Simulation summary

r2SCAN meta-GGA gives PdAgAuBi (F-43m) an absorption cross section per particle volume (C_abs/V) for a small sphere immersed in water, 400 to 700 nm of 13 μm²/μm³ and an absorption cross section per particle volume (C_abs/V) for a small sphere immersed in water, 700 to 1350 nm of 4.1 μm²/μm³. r2SCAN meta-GGA predicts that HfGa12 (Im-3) has an absorption cross section per particle volume (C_abs/V) for a small sphere immersed in water, 400 to 700 nm of 5.5 μm²/μm³ and an absorption cross section per particle volume (C_abs/V) for a small sphere immersed in water, 700 to 1350 nm of 1.4 μm²/μm³. r2SCAN meta-GGA gives BaAuGa3 (I4mm) an absorption cross section per particle volume (C_abs/V) for a small sphere immersed in water, 400 to 700 nm of 18 μm²/μm³ and an absorption cross section per particle volume (C_abs/V) for a small sphere immersed in water, 700 to 1350 nm of 4.6 μm²/μm³. r2SCAN meta-GGA gives IrCuGe4 (I4/mcm) an absorption cross section per particle volume (C_abs/V) for a small sphere immersed in water, 400 to 700 nm of 9.2 μm²/μm³ and an absorption cross section per particle volume (C_abs/V) for a small sphere immersed in water, 700 to 1350 nm of 3.0 μm²/μm³.